DFT results

PtCu3 (I4/mmm, #139); DFT-r2SCAN; absorption cross section per unit volume of a small sphere in water from 400 to 700 nm 19 μm²/μm³; absorption cross section per unit volume of a small sphere in water from 700 to 1350 nm 3.9 μm²/μm³
PdAu5Zn6 (Cmmm); DFT-r2SCAN; interband contribution to ε_2 at 0.5 eV 44; interband contribution to ε_2 at 0.75 eV 24; interband contribution to ε_2 at 1 eV 9.1; interband contribution to ε_2 at 1.25 eV 4.7; interband contribution to ε_2 at 1.5 eV 3.4; interband contribution to ε_2 at 2 eV 3.4
Tb3NiGe2 (Pnma, #62); DFT-r2SCAN; Ge 4p orbital occupancy per atom 3.2; barycentre of the filled part of the Ge 4p band referenced to the Fermi energy -2.28 eV
TaNi2Rh (P4/mmm, #123); DFT-r2SCAN; density of states at the Fermi level with spin-orbit coupling 0.16 per eV per atom; atomisation energy per atom including spin-orbit effects 5.92 eV atom⁻¹
Ag(XeF2)2(PF6) (I4/mcm, #140); r2SCAN+rVV10; effective mass of holes in the a–b plane 1.0 mₑ; hole effective mass along the c axis 0.54 mₑ
Cr5RhIr6 (Immm, #71); DFT-r2SCAN; average atomic basin volume of chromium from Bader analysis 9.4 Å3; average atomic basin volume of rhodium from Bader analysis 13.7 Å3; average atomic basin volume of iridium from Bader analysis 17.1 Å3
BaSr2Au8Sn3 (C2/m); DFT-r2SCAN; volume per atom 24.0 Å³/atom
CaAgF6 (P-1, #2); DFT-r2SCAN; modulus of elasticity in shear 19.6 GPa; elastic modulus 51.3 GPa; Poisson ratio (ν) 0.30; density ρ 3.93 g/cm^3; bulk modulus 40.9 GPa; universal anisotropy index A^U 6.2